Formula, Space group, Functional, Remark, Magnetization M [μB/atom]
Rb₂CuI₃, Pnma, DFT-r2SCAN, -, 0.00
CaNi₃Zn₈, C2, DFT-r2SCAN, -, 0.00
Li₁₃Zn₁₁N₁₂, P1, DFT-r2SCAN, -, 0.00
Zr2Ti19Al39, Pmm2, DFT-r2SCAN, -, 0.00
platinum manganese, Pnma, DFT-r2SCAN, -, 0.00
HfTiTl2, I4/mmm, DFT-r2SCAN, -, 0.00
Sr3Yb2As3, P63/mcm, r²SCAN+rVV10, the magnetic order is undecided, 0.12
Ta₂Mo₁₁As₄, C2/m, DFT-r2SCAN, -, 0.00
TiSi31, I-43m, DFT-r2SCAN, -, 0.00
WSi₂P₂, P6₃/mmc, DFT-r2SCAN, -, 0.00
ZrMoO₅, C2/c, DFT-r2SCAN, -, 0.00
Tl₃SbS₃, R3m, r²SCAN+rVV10, -, 0.00